| Formula | Functional | Remark | Static dielectric constant |
|---|---|---|---|
| melt-quenched amorphous Sb–Se (54 at.% Sb and 46 at.% Se) | DFT-r2SCAN | a learned potential made the glass | 34.8 |
| amorphous Zn54Ga40Sn6 oxide | DFT-r2SCAN | a learned potential made the glass | 12.5 |
| amorphous Ge44Ti37Si19 oxide | DFT-r2SCAN | a learned potential made the glass | 8.23 |
| melt-quenched amorphous Ge–Si–Te–Se (10 at.% Ge, 22 at.% Si, 24 at.% Te and 44 at.% Se) | DFT-r2SCAN | a learned potential made the glass | 8.65 |
| melt-quenched amorphous SnInSiAlOx (Sn:In:Si:Al = 55:19:18:8) | DFT-r2SCAN | a learned potential made the glass | 13.6 |
| melt-quenched amorphous indium gallium tin oxide (In0.46Ga0.37Sn0.17O1.585) | DFT-r2SCAN | a learned potential made the glass | 15.1 |
| melt-quenched amorphous Si-Al-O-N (cation ratio Si:Al = 77:23, N/(N+O) = 0.2) | DFT-r2SCAN | a learned potential made the glass | 5.65 |
| melt-quenched amorphous InMgSnHfOx (In:Mg:Sn:Hf = 35:29:23:13) | DFT-r2SCAN | a learned potential made the glass | 15.5 |